Simulation summary

We ran DFT-PBE on HfGeTi2O8 [P422] (at 15 GPa) and found that its change in volume is -6.269 %.
We ran r2SCAN+rVV10 on PbGe2C [#156] (P = 6 GPa) and found that its change in volume is -6.525 %.
When Cd5S2Se2Te [#119] (P = 1 GPa) is calculated with DFT-PBEsol, the change in volume is -1.792 %.
When TaWS2Se2 [#156] (P = 2 GPa) is calculated with PBE+D3(BJ), the change in volume is -3.342 %.